Calculated properties

- monoclinic Ag2NiO4Pd (P2/m): r2SCAN shortest center-to-vertex distance in the Ag coordination polyhedron 2.099 angstrom, longest Ag–X distance (X = first-shell neighbor) 2.167 angstrom
- monoclinic Ag4AuSn (C2): r2SCAN shortest center-to-vertex distance in the Ag coordination polyhedron 2.903 angstrom, longest Ag–X distance (X = first-shell neighbor) 3.042 angstrom
- monoclinic AgCu3Ir (Cm): r2SCAN shortest center-to-vertex distance in the Ag coordination polyhedron 2.680 angstrom, longest Ag–X distance (X = first-shell neighbor) 2.746 angstrom
- monoclinic Ag2CdSSe3Si (Cm): HSE06 shortest center-to-vertex distance in the Ag coordination polyhedron 2.544 angstrom, longest Ag–X distance (X = first-shell neighbor) 2.667 angstrom
- Ag3AsO4 (P-43n), +1% biaxial strain in the (001) plane: r2SCAN (remark: doubtful: two programs disagree under PBEsol) shortest center-to-vertex distance in the Ag coordination polyhedron 2.356 angstrom
- monoclinic Ag2AuF6Na3 (C2/m): r2SCAN shortest center-to-vertex distance in the Ag coordination polyhedron 2.074 angstrom, longest Ag–X distance (X = first-shell neighbor) 2.074 angstrom
- monoclinic AgAuS (P21/m): r2SCAN+D3(BJ) shortest center-to-vertex distance in the Ag coordination polyhedron 2.514 angstrom, longest Ag–X distance (X = first-shell neighbor) 2.514 angstrom